First-principles data

| Compound | Symmetry | System | Functional | Remark | Result |
|---|---|---|---|---|---|
| amorphous oxide of Ga and Zn in the atomic ratio 1:1 | - | Zn atom (bonded to 5 O at 1.93 to 2.29 Å), melt-quench model no. 5, without defects | HSE06 on r²SCAN geometries | such values missed their lab check; a learned potential made the glass; the sign means little, as η is near 1 | nuclear quadrupole coupling constant C_Q of ⁶⁷Zn -22.2 MHz |
| AlH2(N(CH3)2) adsorbed on Al/Cu-terminated η2-CuAl(001) (axes b < c < a) | - | - | RPBE//rev-vdW-DF2 | the same calculation in rev-vdW-DF2 missed its lab check | adsorbate binding energy (negative = attractive) -1.61 eV; formation energy w.r.t. Al(s) + CH4(g) + NH3(g) + H2(g) 1.16 eV |
| interstitial F near the interface of amorphous HfO2 on amorphous InGaZn4O7 | - | 0.0 Å into the amorphous InGaZn4O7 from interface 1, bonded to 2 Hf + 1 Zn at charge -1, Fermi level at the VBM of amorphous InGaZn4O7, against F2 molecules | r2SCAN | one site in one model; includes a wider rearrangement of the stack; not checked against measurements | formation energy of the -1 charge state -1.20 eV |
| surface reaction CH2NH2_ads → CH2_ads + NH2_ads on Mo5Si3(110), Si termination | - | - | rev-vdW-DF2 | - | TS C···N distance (bond cleavage) 2.30 angstrom; modulus of the imaginary harmonic frequency of the transition structure on a rigid slab 251 cm-1; net QTAIM charge on the adsorbate in the transition state -1.04 e; ZPE correction to the forward barrier -0.18 eV |
| (101)-oriented alpha-cristobalite SiO2 with 4.9 Q3 Si-OH surface sites per nm² | - | band of the wag of SiH2 bonded to Cl and O (one mode per cell) at the reacting site after the step O-SiMe3* + SiH2Cl2 → O-SiH2Cl* + SiMe3Cl (earlier: SiMe3(NMe2) binds at O-H and loses NMe2 as HNMe2), cell area 1.6 nm² | r²SCAN+rVV10 | such values missed their lab check in r2SCAN+rVV10; the product may have lower forms | ν̃_harm 899 cm-1 |
| hydroxylated α-Al2O3(0001) surface with 15.3 bridging OH groups per nm² | - | band of the symmetric C-H stretch of CH3 bonded to C (one mode per cell) at the reacting site after the step O-SiMe3* + ZnEt2 → O-ZnEt* + SiMe3Et (earlier: SiMe3(NMe2) binds at O-H and loses NMe2 as HNMe2), cell area 1.4 nm² | PBEsol | not checked against measurements; another conformer than in r2SCAN+rVV10; the product may have lower forms | surface-normal component of the infrared intensity per cell 7.3 km/mol |
| MgZn7Se8 | F-43m | interstitial Mn, an ordered alloy | HSE06 | a lower state may be missing; this method missed its lab check on levels | emission FWHM at room temperature for hole capture in charge state +1 0.52 eV |
| amorphous Ga2O3 | - | O atom (neighbours Ga at 1.85 Å (which has 4 O), Ga at 1.91 Å (5 O), Ga at 1.96 Å (5 O); 2.31 Å from the defect) at an O vacancy (charge +2; the missing O was bonded to 4 Ga; nearest metals Ga at 2.1 Å, Ga at 2.2 Å, Ga at 2.3 Å, Ga at 2.5 Å and Ga at 3.4 Å) | LAK on r²SCAN geometries | such values missed their lab check; a learned potential made the glass | ¹⁷O quadrupole coupling constant (C_Q) 6.04 MHz; electric field gradient asymmetry parameter 0.76 |